wurtzite aluminium nitride (P63mc), Li-B pair (Li_Al–B_Al), charge 0, spin 1, about C1 symmetry, nucleus: Al with 4 N at 1.87 to 1.91 Å, 3.03 Å from the atom with the most spin
functional: DD-PBE0 on HSE06 geometries
remark: the isotropic part lacks core polarization
isotropic component of the aluminum-27 hyperfine interaction: -14.0 MHz
b(²⁷Al) = (A∥ − A_iso)/2: 0.56 MHz